Boltzmann equation in r2SCAN+U predicts that MnNiLiO₄ [Imma, #74] (remark: without scattering by spins) has a ratio of κph along the most conductive direction to that along the least conductive (300 K, Boltzmann equation, r²SCAN+U) of 1.44, a minimum over directions of the lattice thermal conductivity κl at 300 K from Boltzmann transport using r2SCAN with a Hubbard U correction of 16.45 W m-1 K-1 and a r2SCAN+U direction-averaged lattice thermal conductivity κL at 300 K of 20.34 W m-1 K-1. Boltzmann equation in r2SCAN+U gives Cu₂BaO₃ [Cmmm, #65] (remark: without scattering by spins) a ratio of κph along the most conductive direction to that along the least conductive (300 K, Boltzmann equation, r²SCAN+U) of 2.46, a minimum over directions of the lattice thermal conductivity κl at 300 K from Boltzmann transport using r2SCAN with a Hubbard U correction of 3.73 W m-1 K-1 and a r2SCAN+U direction-averaged lattice thermal conductivity κL at 300 K of 6.77 W m-1 K-1. Boltzmann equation in r2SCAN+U predicts that WMnMg₂O₆ [R3, #146] (remark: without scattering by spins) has a ratio of κph along the most conductive direction to that along the least conductive (300 K, Boltzmann equation, r²SCAN+U) of 1.03, a minimum over directions of the lattice thermal conductivity κl at 300 K from Boltzmann transport using r2SCAN with a Hubbard U correction of 5.90 W m-1 K-1 and a r2SCAN+U direction-averaged lattice thermal conductivity κL at 300 K of 6.03 W m-1 K-1. Boltzmann equation in r2SCAN+U predicts that cupric chromite [I4₁/amd, #141] (remark: without scattering by spins) has a ratio of κph along the most conductive direction to that along the least conductive (300 K, Boltzmann equation, r²SCAN+U) of 1.15, a minimum over directions of the lattice thermal conductivity κl at 300 K from Boltzmann transport using r2SCAN with a Hubbard U correction of 6.02 W m-1 K-1, a directionally averaged κL at 300 K (BTE, r2SCAN+U) of 6.64 W m-1 K-1 and an orientationally averaged lattice contribution to the thermal conductivity for a crystallite size of 50 nm at 300 K (DFT+U, r2SCAN functional) of 3.9 W m-1 K-1. Boltzmann equation in r2SCAN+U gives mcbirneyite (copper(II) orthovanadate) (remark: without scattering by spins) a ratio of κph along the most conductive direction to that along the least conductive (300 K, Boltzmann equation, r²SCAN+U) of 3.65, a minimum over directions of the lattice thermal conductivity κl at 300 K from Boltzmann transport using r2SCAN with a Hubbard U correction of 1.62 W m-1 K-1 and a r2SCAN+U direction-averaged lattice thermal conductivity κL at 300 K of 3.77 W m-1 K-1. Boltzmann equation in r2SCAN+U gives W₂BaO₆ [C2/m, #12] (remark: without scattering by spins) a ratio of κph along the most conductive direction to that along the least conductive (300 K, Boltzmann equation, r²SCAN+U) of 2.01, a minimum over directions of the lattice thermal conductivity κl at 300 K from Boltzmann transport using r2SCAN with a Hubbard U correction of 2.17 W m-1 K-1 and a r2SCAN+U direction-averaged lattice thermal conductivity κL at 300 K of 3.54 W m-1 K-1. Boltzmann equation in r2SCAN+U gives sarcopside-type trinickel bis(orthophosphate) (remark: without scattering by spins) a ratio of κph along the most conductive direction to that along the least conductive (300 K, Boltzmann equation, r²SCAN+U) of 1.67, a minimum over directions of the lattice thermal conductivity κl at 300 K from Boltzmann transport using r2SCAN with a Hubbard U correction of 6.15 W m-1 K-1 and a r2SCAN+U direction-averaged lattice thermal conductivity κL at 300 K of 8.50 W m-1 K-1. Boltzmann equation in r2SCAN+U predicts that Mo₂La₅O₁₂ [C2, #5] (remark: without scattering by spins) has a ratio of κph along the most conductive direction to that along the least conductive (300 K, Boltzmann equation, r²SCAN+U) of 1.30, a minimum over directions of the lattice thermal conductivity κl at 300 K from Boltzmann transport using r2SCAN with a Hubbard U correction of 3.76 W m-1 K-1 and a r2SCAN+U direction-averaged lattice thermal conductivity κL at 300 K of 4.22 W m-1 K-1. Boltzmann equation in r2SCAN+U predicts that Mn₂Mg₃O₇ [Cmc2₁, #36] (remark: without scattering by spins) has a ratio of κph along the most conductive direction to that along the least conductive (300 K, Boltzmann equation, r²SCAN+U) of 1.17, a minimum over directions of the lattice thermal conductivity κl at 300 K from Boltzmann transport using r2SCAN with a Hubbard U correction of 5.97 W m-1 K-1 and a r2SCAN+U direction-averaged lattice thermal conductivity κL at 300 K of 6.34 W m-1 K-1. Boltzmann equation in r2SCAN+U gives Mg3NiO4 [Pm-3m] (remark: without scattering by spins) a ratio of κph along the most conductive direction to that along the least conductive (300 K, Boltzmann equation, r²SCAN+U) of 1.00, a r2SCAN+U phonon thermal conductivity at 300 K in the direction of poorest heat conduction of 38.1 W m-1 K-1 and a directionally averaged κL at 300 K (BTE, r2SCAN+U) of 38.13 W m-1 K-1. Boltzmann equation in r2SCAN+U predicts that CrY₂SbO₇ [Imma, #74] (remark: without scattering by spins) has a ratio of κph along the most conductive direction to that along the least conductive (300 K, Boltzmann equation, r²SCAN+U) of 1.32, a minimum over directions of the lattice thermal conductivity κl at 300 K from Boltzmann transport using r2SCAN with a Hubbard U correction of 3.24 W m-1 K-1 and a r2SCAN+U direction-averaged lattice thermal conductivity κL at 300 K of 3.70 W m-1 K-1. Boltzmann equation in r2SCAN+U gives knebelite (FeMnSiO₄) (remark: without scattering by spins) a ratio of κph along the most conductive direction to that along the least conductive (300 K, Boltzmann equation, r²SCAN+U) of 2.04, a minimum over directions of the lattice thermal conductivity κl at 300 K from Boltzmann transport using r2SCAN with a Hubbard U correction of 2.31 W m-1 K-1 and a r2SCAN+U direction-averaged lattice thermal conductivity κL at 300 K of 3.81 W m-1 K-1.